First-principles data

Calculations on orthorhombic EuNaO$_4$P in Ama2, orthorhombic with DFT (r2SCAN) (remark: the magnetic order is undecided) yield a total magnetic moment per atom of 1.00 Bohr magnetons per atom.